Calculated properties

Sr$_{3}$TiGe$_{2}$O$_{9}$ in P$\bar{3}$m1
functional: r²SCAN
electrons per atom (filled shells, Ti 3d): 2.0
band centre from the valence band top (filled shells, Ti 3d): -3.50 eV
electrons per atom (filled shells, Ge 4s): 0.6
band centre from the valence band top (filled shells, Ge 4s): -8.05 eV
electrons per atom (filled shells, Ge 4p): 0.9
band centre from the valence band top (filled shells, Ge 4p): -4.95 eV

RhPd$_{2}$Pt$_{2}$ in R$\bar{3}$m
functional: r²SCAN
calculated band gap with spin-orbit coupling: 0.00 eV

Tl$_{2}$Zn(H$_{2}$P$_{2}$O$_{7}$)$_{2}$·2H$_{2}$O in P$\bar{1}$
functional: r²SCAN
formation energy: -1.72 eV/atom

TmScIn$_{2}$Te$_{4}$ in P2/m
functional: r2SCAN+rVV10
colour CIELAB (L*): 71
colour CIELAB (a*): -1
colour CIELAB (b*): -5
colour CIELAB (C*): 5

C15H14O7 in P21
functional: r²SCAN
r2SCAN gap without the coupling: 3.37 eV

RbTlCeCl$_{6}$ in P$\bar{3}$1c
functional: r2SCAN+rVV10
electrons per atom (filled shells, Ce 4f): 1.0
band centre from the valence band top (filled shells, Ce 4f): -1.23 eV
electrons per atom (filled shells, Cl 3p): 5.4
band centre from the valence band top (filled shells, Cl 3p): -1.60 eV

Ti$_{3}$CuC in Cmcm
functional: r²SCAN
mean Bader charge (Ti): 1.30 e
mean Bader charge (Cu): -1.72 e
mean Bader charge (C): -2.18 e

NaAgBiBr$_{5}$ in C2/c
functional: r2SCAN+rVV10
energy above hull: 51 meV/atom
cohesive energy: 2.70 eV/atom
density: 4.92 g/cm³
formation energy with spin-orbit coupling: -0.872 eV/atom